DFT (r2SCAN) gives an In atom (bonded to 5 O; to 6 O without the defect; 2.36 Å from the defect) at an O vacancy holding one H (charge +1; as H on metal; the missing O was bonded to 3 In; nearest metals In at 2.1 Å, In at 2.3 Å, In at 2.4 Å, In at 2.9 Å and Zn at 3.2 Å) in amorphous mixed oxide of indium, gallium and zinc in the atomic proportions 10:1:1 (remark: such values missed their lab check, which had only other elements; a learned potential made the glass) a C_Q (e²qQ/h) of ¹¹⁵In of -212 MHz and a quadrupolar asymmetry parameter η$_{Q}$ of 0.46. DFT (r2SCAN) predicts that an In atom (bonded to 6 O; to 5 O without the defect; 2.61 Å from the defect) at interstitial H (charge -1; as a hydroxyl; nearest metals Zn at 2.3 Å, In at 2.5 Å, In at 2.6 Å, In at 3.0 Å and Ga at 3.5 Å) in low-density amorphous structure of InGaZnO$_{4}$ at 5.53 grams per cubic centimetre (remark: such values missed their lab check, which had only other elements; a learned potential made the glass; metals trap two of the electrons, and in HSE06 such forms are almost never as stable as charge +1; includes a lasting rearrangement of the glass) has a C_Q (e²qQ/h) of ¹¹⁵In of 208 MHz and a quadrupolar asymmetry parameter η$_{Q}$ of 0.20. DFT (r2SCAN) gives an In atom (with a share of the trapped electrons; neighbours O at 2.12, 2.17, 2.23 and 2.30 Å; nearest metal In at 3.02 Å; 2.59 Å from the defect) at interstitial H (charge -1; as a hydroxyl; nearest metals In at 2.6 Å, In at 2.7 Å, In at 2.7 Å, In at 2.8 Å and In at 2.9 Å) in amorphous In2O3 (remark: such values missed their lab check, which had only other elements; a learned potential made the glass; it may ionize in a larger cell; metals trap two of the electrons, and in HSE06 such forms are almost never as stable as charge +1) a C_Q (e²qQ/h) of ¹¹⁵In of -195 MHz and a quadrupolar asymmetry parameter η$_{Q}$ of 0.63. HSE06 on r2SCAN geometries predicts that an In atom (bonded to 5 O at 2.06 to 2.21 Å) in amorphous indium gallium oxide with an atomic In:Ga ratio of 3:1 (quenched structure 2, no defects) (remark: such values missed their lab check, which had only other elements; a learned potential made the glass) has a C_Q (e²qQ/h) of ¹¹⁵In of 373 MHz. HSE06 on r2SCAN geometries predicts that an In atom (bonded to 6 O; 3.71 Å from the defect) at an O vacancy holding one H (charge +1; as H on metal; the missing O was bonded to 2 In and 1 Ga; nearest metals Ga at 1.7 Å, In at 2.2 Å, In at 2.3 Å, Zn at 2.7 Å and Zn at 3.5 Å) in amorphous mixed oxide of indium, gallium and zinc in the atomic proportions 4:2:3 (remark: such values missed their lab check, which had only other elements; a learned potential made the glass) has a C_Q (e²qQ/h) of ¹¹⁵In of -168 MHz. HSE06 on r2SCAN geometries predicts that an In atom (bonded to 5 O at 2.06 to 2.24 Å) in amorphous mixed oxide of indium, gallium and zinc in the atomic proportions 2:1:1 (quenched structure 5, no defects) (remark: such values missed their lab check, which had only other elements; a learned potential made the glass) has a C_Q (e²qQ/h) of ¹¹⁵In of 263 MHz.